Simulation summary

Q: What does r²SCAN give for BaNi3Sb3 (Pm-3)?
A: The mass per unit volume is 6.78 g/cm^3, the formation energy ΔE$_{cp}$ relative to the most competing phases is 120 meV per atom, the atomization energy per atom is 3.76 eV atom⁻¹ and the DOS at E$_F$ is 0.78 per eV per atom.

Task: estimate the r²SCAN+rVV10 result for KAuO2 (C2/m).
Answer: magnetic moment per atom 0.00 μB/atom

Task: estimate the r²SCAN+U result for KCrZr$_2$O$_6$ (#10).
Answer: mass per unit volume 3.90 g/cm^3 and formation energy ΔE$_{cp}$ relative to the most competing phases 71 meV per atom

Q: What does r²SCAN give for Co4Be3Si (Im-3m)?
A: The compression modulus is 234 GPa.

Q: What does DD-RSH-CAM with spin-orbit coupling give for Cs$_2$TeO$_3$ (#157)?
A: The calculated bandgap energy is 6.21 eV.

Q: What does r²SCANh give for KLi$_2$Sb (#166)?
A: The calculated bandgap energy is 1.45 eV.

Task: estimate the r²SCAN+U result for Sr3NiTa2O9 (P-3m1).
Answer: magnetic moment per atom 0.00 μB/atom

Q: What does r²SCAN+rVV10 give for Tl$_3$GaF$_6$ (#12)?
A: The formation energy from the elements is -2.38 eV atom⁻¹.